Calculations on W2Os2Al11 (P-1) with DFT (r2SCAN) yield a magnetization M of 0.00 μB per atom.

Calculations on orthorhombic GeTe (Pmn2₁) with optB86b-vdW yield a magnetization M of 0.00 μB per atom.

Calculations on orthorhombic SrPdGa₃ (Cmcm) with DFT (r2SCAN) yield a magnetization M of 0.00 μB per atom.

Calculations on cubic SnCl₄ (P4̄3m) with r2SCAN+rVV10 yield a magnetization M of 0.00 μB per atom.

With DFT (r2SCAN), we obtain for tetragonal Cu₃Al (I4/mmm) a magnetization M of 0.00 μB per atom.

With DFT-PBEsol, we obtain for testibiopalladite (PdSbTe) a magnetization M of 0.00 μB per atom.

Calculations on cubic PbAs (Fm3̄m) with DFT-PBEsol yield a magnetization M of 0.00 μB per atom.

With r2SCAN+rVV10, we obtain for monoclinic Ag₂ZnCl₆ (C2/m) a magnetization M of 0.00 μB per atom.

With r2SCAN+rVV10, we obtain for Bi3SnIF (P-3m1) a magnetization M of 0.00 μB per atom.

Calculations on tetragonal YCuGa₃ (I4mm) with DFT-PBEsol yield a magnetization M of 0.00 μB per atom.

Calculations on trigonal TlSe (P3̄m1) with DFT (r2SCAN) yield a magnetization M of 0.00 μB per atom.

With r2SCAN+rVV10, we obtain for KNa(BH4)2 (R-3m) a magnetization M of 0.00 μB per atom.

With DFT (r2SCAN), we obtain for tetragonal Cs₂AlH₅ (I4mm) a magnetization M of 0.00 μB per atom.

Calculations on hexagonal Nd₃ZrSb₅ (P6₃/mcm) with r2SCAN+rVV10 (remark: 4f moments left out) yield a magnetization M of 0.00 μB per atom.

With hybrid DFT (HSE06), we obtain for tetragonal Mg₆SbAsN₂ (P4/mmm) a magnetization M of 0.00 μB per atom.

With DFT (r2SCAN), we obtain for tetragonal SeCl₄ (I4₁/amd) a magnetization M of 0.00 μB per atom.

Calculations on cubic NaTcO₃ (Pm3̄m) with DFT (r2SCAN) yield a magnetization M of 0.00 μB per atom.

Calculations on LaZr2Os5Ir (I4mm) with DFT (r2SCAN) (remark: the magnetic order is undecided) yield a magnetization M of 0.07 μB per atom.

With r2SCAN+D4, we obtain for rhombohedral Zr₂Se₃ (R3̄m) a magnetization M of 0.00 μB per atom.

Calculations on cubic KBH₄ (F4̄3m) with r2SCAN+rVV10 yield a magnetization M of 0.00 μB per atom.

With DFT (r2SCAN), we obtain for BaYNi4P4 (P4/mmm) a magnetization M of 0.00 μB per atom.

With PBE0, we obtain for monoclinic CsWO₃F (Cm) a magnetization M of 0.00 μB per atom.

Calculations on cubic Mn₂AuHg (Fm3̄m) with DFT (r2SCAN) yield a magnetization M of 0.00 μB per atom.

With DFT (r2SCAN), we obtain for cubic Tl₂ZrTeO₆ (Fm3̄m) a magnetization M of 0.00 μB per atom.

Calculations on rhombohedral Th₂MgCu₂P₄ (R3̄m) with DFT (r2SCAN) yield a magnetization M of 0.00 μB per atom.

Calculations on La3Pb (Pm-3m) with DFT (r2SCAN) yield a magnetization M of 0.28 μB per atom.

Calculations on Ir3O6(O2) (P2/m) with vdW-DF3-opt2 yield a magnetization M of 0.00 μB per atom.

With DFT (r2SCAN), we obtain for triclinic BaP₈ (P1̄) a magnetization M of 0.00 μB per atom.

With DFT (r2SCAN), we obtain for tetragonal CaYCo₄B₄ (P4/mmm) a magnetization M of 0.00 μB per atom.

With DFT (r2SCAN), we obtain for tetragonal CaIn₂Sn (I4/mmm) a magnetization M of 0.00 μB per atom.

Calculations on trigonal Mg₅Ti₂Si₂C (P3̄m1) with DFT (r2SCAN) yield a magnetization M of 0.00 μB per atom.

With DFT (r2SCAN), we obtain for Li7CaCu (P4mm) a magnetization M of 0.00 μB per atom.